PBE0-D3(BJ)/SMD//B3LYP-D4 run on the aqueous cleavage of the Si-Ge bond of Si(GeH3)2F-GeH3 (a cluster model of SiGe) by HF2⁻, 3 further explicit waters, etchant at 1 mol/L, associative path (remark: this method missed its lab check; the change with temperature is unreliable; rough, as its top isn't a saddle; ωB97M-V's barriers for Ge and SiGe are far above those from measured etch rates) finished: log10 of the Eyring rate per bond in s⁻¹ (80 °C, 1 mol/L of etchant) = 0.2
LC-ωPBE-D3(BJ)/SMD//B3LYP-D4 run on B(OH)2-OSi(OH)3 + H3PO4 + H3O⁺ reaction in water (B-O cleavage, borosilicate glass cluster model), microsolvated by 3 additional H2O, c(preassociated etchant) = 1 mol/L, associative path (remark: this method missed its lab check; the change with temperature is unreliable) finished: log10 of the Eyring rate per bond in s⁻¹ (80 °C, 1 mol/L of preassociated etchant) = 3.5, log10 of the Eyring rate per bond in s⁻¹ (160 °C, 1 mol/L of preassociated etchant) = 3.2
r2SCAN-D4/SMD//B3LYP-D4 run on the aqueous cleavage of the Si-O bond of Si(OH)3-OH by HF, 3 further explicit waters, etchant at 1 mol/L, associative path (remark: this method missed its lab check; the change with temperature is unreliable) finished: log10 of the Eyring rate per bond in s⁻¹ (80 °C, 1 mol/L of etchant) = 2.8
DLPNO-CCSD(T)/CBS//B3LYP-D4 plus ωB97M-V/SMD solvation run on B–F hydrolysis of [B(OH)F2-F]⁻ (aq, HF-assisted), 3 additional explicit water molecules, 1 M etchant, dissociative pathway (remark: this method missed its lab check; the change with temperature is unreliable; rough, as its top isn't a saddle) finished: log10 of the Eyring rate per bond in s⁻¹ (80 °C, 1 mol/L of etchant) = -1.3
r2SCAN-D4/SMD//B3LYP-D4 run on aqueous cleavage of the Sn-O bond of Sn(OH)3-OIn(OH)2(H2O) (a cluster model of an oxide of In, Ga, Zn or Sn, such as IGZO or ITO) by H2O2 (keeping its O-O bond), with 3 extra explicit water molecules and 1 M etchant, route where the new group first attaches to the metal (remark: this method missed its lab check; the change with temperature is unreliable; the metal has fewer neighbors than in many solids, so may react far more easily than its film; the metal may hold too few waters; ωB97M-V's barriers on metals are below measured ones; forms with a further bridge, which can be much lower, were left out) finished: log10 of the Eyring rate per bond in s⁻¹ (80 °C, 1 mol/L of etchant) = 6.4
r2SCAN-D4/SMD//B3LYP-D4 run on Ge–Si bond cleavage in Ge(OH)3-SiH3 (a cluster model of SiGe) by HF in aqueous solution, plus 3 explicit H2O, etchant conc. 1 M, proceeding associatively (remark: this method missed its lab check; the change with temperature is unreliable; ωB97M-V's barriers for Ge and SiGe are far above those from measured etch rates) finished: log10 of the Eyring rate per bond in s⁻¹ (80 °C, 1 mol/L of etchant) = -12.0
DLPNO-CCSD(T)/CBS//B3LYP-D4 plus ωB97M-V/SMD solvation run on aqueous Si(OH)3-OSi(OH)3 + F⁻ reaction (Si–O cleavage, SiO2 cluster model), 1 further explicit water, etchant at 1 mol/L, associative path (remark: this method missed its lab check; the change with temperature is unreliable; with so few waters the separated reactants lie too high, so the etchant seems too reactive) finished: log10 of the Eyring rate per bond in s⁻¹ (80 °C, 1 mol/L of etchant) = 6.4
ωB97M-V/C-PCM//B3LYP-D4 run on aqueous-phase scission of the Si-C linkage by HF in the SiF3-CH3 cluster representing a low-κ SiCOH dielectric, plus 2 explicit H2O, etchant conc. 1 M, proceeding associatively (remark: this method missed its lab check; the change with temperature is unreliable) finished: log10 of the Eyring rate per bond in s⁻¹ (80 °C, 1 mol/L of etchant) = -11.3
ωB97M-V/C-PCM//B3LYP-D4 run on aqueous-phase Si–H bond breaking induced by HF2⁻ in the Si(SiH3)(SnH3)(OH)–H cluster representing SiGeSn, direct mechanism with no adduct intermediate, 3 additional explicit waters, etchant concentration 1 mol/L (remark: this method missed its lab check; the change with temperature is unreliable; a lower path may exist) finished: log10 of the Eyring rate per bond in s⁻¹ (80 °C, 1 mol/L of etchant) = -6.7
LC-ωPBE-D3(BJ)/SMD//B3LYP-D4 run on aqueous PO(OH)2-OSi(OH)3 + H2O reaction (P–O cleavage, cluster model of phosphosilicate glass), in neat water with 3 additional explicit waters, associative route (remark: this method missed its lab check; the change with temperature is unreliable) finished: log10 of the Eyring rate per bond in s⁻¹ (80 °C, in pure water) = -7.3, log10 of the Eyring rate per bond in s⁻¹ (160 °C, in pure water) = -3.7
LC-ωPBE-D3(BJ)/SMD//B3LYP-D4 run on HF2⁻-induced splitting of Si(OH)3-OSiH3 (SiO2 model cluster) at its Si–O bond under aqueous conditions, plus 2 explicit H2O, etchant conc. 1 M, proceeding associatively (remark: this method missed its lab check; the change with temperature is unreliable) finished: log10 of the Eyring rate per bond in s⁻¹ (80 °C, 1 mol/L of etchant) = 4.0
ωB97M-V/C-PCM//B3LYP-D4 run on H3PO4-promoted Si–N hydrolysis of the silicon nitride model cluster Si(NH2)2(OH)-N(SiH3)2 in water, plus 3 explicit H2O, etchant conc. 1 M, proceeding associatively (remark: this method missed its lab check; the change with temperature is unreliable; probably overstates the barrier, as another protonated group would leave first; ωB97M-V's Si-N barriers are far below those from measured etch rates) finished: log10 of the Eyring rate per bond in s⁻¹ (80 °C, 1 mol/L of etchant) = 3.2, log10 of the Eyring rate per bond in s⁻¹ (160 °C, 1 mol/L of etchant) = 5.0
r2SCAN-D4/SMD//B3LYP-D4 run on reaction of aqueous OH⁻ with SiH(SiH3)2-Cl (a cluster model of Si after halogen etching) that breaks the Si-Cl bond, direct mechanism with no adduct intermediate, 3 additional explicit waters, etchant concentration 1 mol/L (remark: this method missed its lab check; the change with temperature is unreliable; rough, as its top isn't a saddle) finished: log10 of the Eyring rate per bond in s⁻¹ (80 °C, 1 mol/L of etchant) = 6.1
ωB97M-V/C-PCM//B3LYP-D4 run on aqueous cleavage of the Si-Ge bond of Si(OSiH3)(GeH3)2-GeH3 (a cluster model of SiGe under its native oxide) by F⁻, plus 3 explicit H2O, etchant conc. 1 M, proceeding associatively (remark: this method missed its lab check; the change with temperature is unreliable; ωB97M-V's barriers for Ge and SiGe are far above those from measured etch rates) finished: log10 of the Eyring rate per bond in s⁻¹ (80 °C, 1 mol/L of etchant) = 2.5
r2SCAN-D4/SMD//B3LYP-D4 run on aqueous scission of the silicon–oxygen bond in Si(OH)2F-OSi(OH)3 (a molecular model for SiO2) by H3PO4 in the presence of H3O⁺, microsolvated by 3 additional H2O, c(preassociated etchant) = 1 mol/L, associative path (remark: this method missed its lab check; the change with temperature is unreliable) finished: log10 of the Eyring rate per bond in s⁻¹ (80 °C, 1 mol/L of preassociated etchant) = 4.4, log10 of the Eyring rate per bond in s⁻¹ (160 °C, 1 mol/L of preassociated etchant) = 3.8
ωB97M-V/C-PCM//B3LYP-D4 run on the aqueous cleavage of the Si-O bond of Si(OSiH3)(OH)2-OSiH3 (a cluster model of SiO2) by HF, 1 further explicit water, etchant at 1 mol/L, associative path (remark: this method missed its lab check; the change with temperature is unreliable) finished: log10 of the Eyring rate per bond in s⁻¹ (80 °C, 1 mol/L of etchant) = -1.3